DFT results

FeVF6 (R-3) was studied in r²SCAN+U, where its average frequency weighted by the Fe partial VDOS equals 272 1/cm, its average frequency weighted by the V partial VDOS equals 324 1/cm and its average frequency weighted by the F partial VDOS equals 297 1/cm.
Within r²SCAN+rVV10, rhombohedral CrSiTe₃ (R3̄) (T = 300 K) is found to have a median speed of heat-carrying phonons along the highest-κ direction of 1.8 km/s and a median phonon scattering time for heat-carrying modes in the direction of best heat conduction of 43 ps.
Within r²SCAN+U, Sr2MnGe2O7 (P-421m) is found to have an rms thermal displacement of Sr atoms parallel to c at 298 K of 0.100 Å, a √⟨u_⊥c²⟩ of Sr at 298 K of 0.114 Å, an rms thermal displacement of Mn atoms parallel to c at 298 K of 0.107 Å, a √⟨u_⊥c²⟩ of Mn at 298 K of 0.091 Å, an rms thermal displacement of Ge atoms parallel to c at 298 K of 0.077 Å and a √⟨u_⊥c²⟩ of Ge at 298 K of 0.088 Å.
Within r²SCAN+SOC, electrons as charge carriers in tetragonal Sr₄Hf₃O₁₀ (I4/mmm) is found to have an absolute Seebeck coefficient S(T = 900 K) at doping level N = 1e+18 cm⁻³ of -599 uV/K, an absolute Seebeck coefficient S(T = 900 K) at doping level N = 1e+19 cm⁻³ of -401 uV/K, an absolute Seebeck coefficient S(T = 900 K) at doping level N = 1e+20 cm⁻³ of -212 uV/K and an absolute Seebeck coefficient S(T = 900 K) at doping level N = 1e+21 cm⁻³ of -92 uV/K.
orthorhombic WPt₂ (Immm) was studied in DFT (r2SCAN), where its phonon cutoff frequency equals 198 1/cm, its centroid of the phonon DOS equals 134 1/cm, its first-moment Debye temperature equals 256 K, its max. phononic bandgap width equals 0 1/cm, its ZPVE equals 24.9 meV/atom and its c_v at 298 K equals 0.126 J/(g K).
Within DFT (r2SCAN), BaAgScS3 (P21/m) (at 300 K) is found to have a frequency at 50% cumulative lattice thermal conductivity for 100 nm grains of 39 1/cm and a frequency at 90% cumulative lattice thermal conductivity for 100 nm grains of 180 1/cm.
Li16Nb2ON8 (R-3) was studied in DFT (r2SCAN), where its first-neighbor distance r(Nb–N) equals 1.95 Å, its first-neighbor distance r(Li–O) equals 1.96 Å and its first-neighbor distance r(Li–N) equals 2.02 Å.
Within DFT (r2SCAN), orthorhombic Ba₃MgGeN₄ (Pnna) (T = 600 K) is found to have a median MFP of heat-carrying phonons of 7.3 nm, a median speed of heat-carrying phonons of 2.0 km/s and a thermal-conductivity-weighted median phonon lifetime of 3.5 ps.